Simulation summary

Ir(CO)2 adsorbed on the Ir (111) facet
functional: r2SCAN+rVV10//rev-vdW-DF2
remark: the same calculation in rev-vdW-DF2 missed its lab check
formation energy referenced to solid Ir and gas-phase CH4, H2O and H2: 3.25 eV

the gas-phase dissociative electron attachment e⁻ + Mo(CO)2(PF3) → Mo(CO)(PF3)⁻ + CO
functional: r2SCAN-D4//ωB97X-D3(BJ)
remark: not checked against measurements
thermochemical threshold E_th(0 K): 1.30 eV